Simulation summary

Q: What does r2SCAN with semicore states give for an O atom (bonded to 1 In and 2 Ga at 1.85 to 2.19 Å) (the higher in coupling of 2 such) in a-InGaZnO$_{4}$ obtained at a quenching rate of 3 K ps⁻¹ (quenched structure 5, no defects) (remark: such values missed their lab check; a learned potential made the glass)?
A: The ¹⁷O NMR quadrupolar coupling parameter C_Q is 5.70 MHz.